MgScHf (100) [P4/nmm], t_film = 7.9 Å / hybrid DFT (HSE06) / calculated Eg 0.00 eV
Pb3Si3C4Ge2 [Cm] / DFT (PBEsol) / calculated Eg 0.00 eV